DFT results

[r2SCAN+rVV10] β-Si₃N₄(0001) with surface densities of 6.0 nm⁻² for NH₂ and 6.0 nm⁻² for NH, band of the N-H stretch of hydrogen-bonded NH bonded to two B and Si (one mode per cell) at the reacting site after the step N-H* + B2H6 → N-B2H5* + H2, 1.5 nm² per periodic cell (remark: such values missed their lab check in r2SCAN+rVV10; the product may have lower forms; rough for a hydrogen-bonded group): Morse-corrected vibrational frequency = 2924 cm^-1